formula & symmetry & case & functional & remark & result \\
\hline
MgCdZn$_{2}$S$_{4}$ & #121 & - & PET-OMAD-S+D3(BJ) (machine-learned potential) & - & bulk modulus 71 GPa \\
trigonal AgC2N3 & P3121 & +3% uniaxial strain along [1-100], other dimensions held & r²SCAN & without LO-TO splitting & top optical phonon 2388 cm⁻¹ \\
Na$_{4}$ZnAsP & #160 & - & HSE & - & energy of formation -0.47 eV per atom \\
ZnTiN$_{2}$ & #122 & - & PET-OMat-S (machine-learned potential) & - & elastic constant C44 76.86 GPa; Poisson's ratio (Hill average) 0.334; longitudinal speed of sound in a polycrystal 6.910 km/s; transverse speed of sound in a polycrystal 3.450 km/s; elastic Debye temperature 499.3 K \\
Zn3Ta2O8 & Cmce & - & HSE & - & highest zone-centre vibration of the computed cell 889.0 cm⁻¹ \\
Li2MgHgSb2 & P-4m2 & - & r²SCAN & doubtful & mean electron mass 0.07 electron masses \\
SrSn$_{2}$ & #164 & - & vdW-DF2 & - & volume 37.0 Å³ per atom \\
Sr$_{3}$MoO$_{6}$ & #12 & - & vdW-DF3-opt1 & - & volume 14.6 Å³ per atom \\
Ca$_{2}$MgNP & #123 & - & HSE & - & computed smallest direct gap 0.325 eV \\
NaLuTe$_{2}$ & #164 & - & GGA-PBEsol & - & lowest optical phonon at the zone centre (negative if imaginary) 93.35 cm⁻¹; mean lattice thermal conductivity at 300 K 2.011 W/(m K); lattice thermal conductivity across the c axis at 300 K 2.437 W/(m K); lattice thermal conductivity along the c axis at 300 K 1.157 W/(m K); mean lattice thermal conductivity at 300 K with a single isotope of each element 2.027 W/(m K) \\
HfZrV2Ge2 & I4mm & - & HSE & - & density of states within about 0.2 eV of the Fermi level 0.361 states/eV per atom; shear modulus (Hill average) 88.32 GPa; Young's modulus (Hill average) 224.7 GPa; elastic constant C11 222.3 GPa; elastic constant C12 168.5 GPa; elastic constant C13 92.57 GPa \\
HfSiO4 & I41/amd & - & HSE03 & - & computed smallest direct gap 7.329 eV \\